Computed values

Calculations on the O atom (of those within 4 Å) whose 1s level changes most at an O vacancy (charge +2) in melt-quenched amorphous InGaZnO₄ (quench rate 270 K/ps) with r2SCAN ΔSCF (remark: not checked against measurements; a learned potential made the glass; without the cell's charged background, about 0.2 eV higher per unit of positive charge; some sites aren't minima in HSE06; some sites include a lasting rearrangement of the glass) yield an O 1s XPS binding-energy shift from the element's average in the defect-free film (mean over the 5 sites with a bonding environment of 1 In, 1 Ga and 2 Zn) of 0.63 eV.